First-principles data

Calculations on ordered Tl$_3$Ta$_{0.5}$Nb$_{0.5}$Se$_4$ (P$\bar{4}$3m, #215) with PBE yield an energy of mixing from Tl3NbSe4 and Tl3TaSe4 in the I-43m structure of 0.031 meV/atom.